Compound & System & Method & Remark & Result \\
\hline
formation of P(O)(OH)2(OGeH(SiH3)2) and H2O from H3PO4 and GeH(OH)(SiH3)2 in water & in pure water, 1 M undissociated molecules, continuum solvation only & r2SCAN-D4/SMD//B3LYP-D4 & checked against only a few measurements & Gibbs free energy of reaction at 25 °C -10.8 kJ/mol \\
aqueous reaction HF + H16Ge10 (SMILES [GeH2]1[GeH]2[GeH2][GeH]3[GeH2][GeH]1[GeH2][GeH]([GeH2]2)[GeH2]3) → H17FGe10 (SMILES [F][GeH]1[GeH2][GeH]2[GeH2][GeH]([GeH3])[GeH2][GeH]([GeH2]1)[GeH2]2) & in pure water, 1 M undissociated molecules, continuum solvation only & ωB97M-V/C-PCM//B3LYP-D4 & checked against only a few measurements & Gibbs free energy of reaction at 25 °C 21.7 kJ/mol \\
aqueous reaction B(NH2)2(NHB(NH2)2) + H3PO4 → B(NH2)3 + P(O)(OH)2(OB(NH2)2) & in pure water, 1 M undissociated molecules, continuum solvation only & PBE0-D3(BJ)/SMD//B3LYP-D4 & checked against only a few measurements & Gibbs free energy of reaction at 25 °C -49.5 kJ/mol \\
aqueous reaction Si(NH2)3(NHSi(OH)3) + H3PO4 → Si(NH2)4 + Si(OH)3(OP(O)(OH)2) & in pure water, 1 M undissociated molecules, continuum solvation only & PBE0-D3(BJ)/SMD//B3LYP-D4 & checked against only a few measurements & Gibbs free energy of reaction at 25 °C -18.2 kJ/mol \\
solution-phase reaction SiF3(CH2Cl) + H2O → CH3Cl + SiF3(OH) (solvent: water) & in pure water, 1 M undissociated molecules, continuum solvation only & ωB97M-V/SMD//B3LYP-D4 & checked against only a few measurements & Gibbs free energy of reaction at 25 °C -110.9 kJ/mol; E_el(products) − E_el(reactants) -98.6 kJ/mol \\
solution-phase reaction SiH2F(SiH3) + HOCl → HCl + SiH2F(OSiH3) (solvent: water) & in pure water, 1 M undissociated molecules, continuum solvation only & ωB97M-V/C-PCM//B3LYP-D4 & checked against only a few measurements & Gibbs free energy of reaction at 25 °C -456.2 kJ/mol \\
transformation of Hf(OH)3(OHfF2(OH)) into HfF2(OH)2 and Hf(OH)4 by reaction with H2O under aqueous conditions & in pure water, 1 M undissociated molecules, continuum solvation only & LC-ωPBE-D3(BJ)/SMD//B3LYP-D4 & checked against only a few measurements & Gibbs free energy of reaction at 25 °C 3.9 kJ/mol \\
solution-phase reaction NH2OH + SiH(GeH3)3 → Si(GeH3)3(ONH2) + H2 (solvent: water) & in pure water, 1 M undissociated molecules, continuum solvation only & DLPNO-CCSD(T)/CBS//B3LYP-D4 plus ωB97M-V/SMD solvation & checked against only a few measurements & Gibbs free energy of reaction at 25 °C -32.2 kJ/mol \\
aqueous process yielding SiF3(OC(O)(CH3)) + SiH3(OH) from CH3COOH + SiF3(OSiH3) & in pure water, 1 M undissociated molecules, continuum solvation only & ωB97M-V/C-PCM//B3LYP-D4 & checked against only a few measurements & Gibbs free energy of reaction at 25 °C 42.1 kJ/mol \\
solution-phase reaction NH2OH + SiH(SiH3)(OSiH3)2 → Si(ONH2)(SiH3)(OSiH3)2 + H2 (solvent: water) & in pure water, 1 M undissociated molecules, continuum solvation only & r2SCAN-D4/SMD//B3LYP-D4 & checked against only a few measurements & Gibbs free energy of reaction at 25 °C -86.9 kJ/mol \\
the aqueous reaction H3PO4 + [SiF3(OAl(OH)3)]⁻ → SiF3(OP(O)(OH)2) + [Al(OH)4]⁻ & undissociated molecules at 1 mol/L in pure water, no explicit solvent & DLPNO-CCSD(T)/CBS//B3LYP-D4 plus ωB97M-V/SMD solvation & checked against only a few measurements & Gibbs free energy of reaction at 25 °C 65.2 kJ/mol \\
solution-phase reaction H2O2 + SiF(OH)2(GeH3) → H2O + SiF(OH)2(OGeH3) (solvent: water) & in pure water, 1 M undissociated molecules, continuum solvation only & LC-ωPBE-D3(BJ)/SMD//B3LYP-D4 & checked against only a few measurements & Gibbs free energy of reaction at 25 °C -464.6 kJ/mol \\